Calculated properties

## TiNbCo2Pt2Al2 in C222
mBEEF results
remark: doubtful: it includes the strain energy of another functional's geometry
formation energy from the elements: -0.78 eV/atom

## La4Ag6CuNi in Fmm2
MACE-MPA-0 (machine-learned potential) results
formation energy from the elements: -0.27 eV/atom

## Au2Cu3In in P-62m
r2SCAN+SOC results
remark: doubtful: it includes the strain energy of another functional's geometry
formation energy from the elements: -0.01 eV/atom

## FeAs4 in C2/m
hybrid DFT (HSE06) results
remark: doubtful: it includes the strain energy of another functional's geometry
formation energy from the elements: -0.03 eV/atom

## MoCoGa in F-43m
DFT (PBEsol) results
formation energy from the elements: -0.15 eV/atom

## TaRuCu2 in I4/mmm
DFT (LDA) results
remark: doubtful: it includes the strain energy of another functional's geometry
formation energy from the elements: -0.09 eV/atom

## Mg2Sc2Co in I4/mmm
PET-OMat-S (machine-learned potential) results
formation energy from the elements: -0.19 eV/atom

## ordered MoSe1.25Te0.75 in Cm
rVV10 results
formation energy from the elements: -0.42 eV/atom

## BaSrBi4S12 in C2/m
rev-vdW-DF2 results
remark: doubtful: it includes the strain energy of another functional's geometry
formation energy from the elements: -0.40 eV/atom

## SrScAs in P4/nmm
PET-OMat-S (machine-learned potential) results
formation energy from the elements: -0.88 eV/atom

## CsRb3Pd2H8 in P-4
DFT (r2SCAN) results
formation energy from the elements: -0.35 eV/atom

## PtPdSi4 in R-3m
MS-B86bl results
remark: doubtful: it includes the strain energy of another functional's geometry
formation energy from the elements: -0.30 eV/atom

## Np4S3O in Pm-3m
DFT (r2SCAN) results
formation energy from the elements: -2.00 eV/atom

## TiW6 in R-3
MS-PBEl results
remark: doubtful: it includes the strain energy of another functional's geometry
formation energy from the elements: -0.06 eV/atom

## MoPd3Rh5 in Imm2
MACE-MPA-0 (machine-learned potential) results
formation energy from the elements: -0.05 eV/atom

## W2Mo2NbCrC6 in Cm
MS-B86bl results
formation energy from the elements: -0.05 eV/atom